outward Cl diffusion at the Al-terminated (110) facet of γ-TiAl, indices of the four-atom cell, 1.5 Cl atoms/nm², from its most stable site 2.15 to 5 Å deep to that up to 2.15 Å deep by BEEF-vdW + harmonic transition-state theory on rescaled rev-vdW-DF2 geometries and vibrations (remark: not checked against measurements; metastable, as a structure with a displaced host atom lies lower; the saddle leads to a state with a displaced host atom) -> log10 of the rate constant in s⁻¹ (200 °C) -2.3, log10 of the rate constant in s⁻¹ (300 °C) 0.4, log10 of the rate constant in s⁻¹ (400 °C) 2.3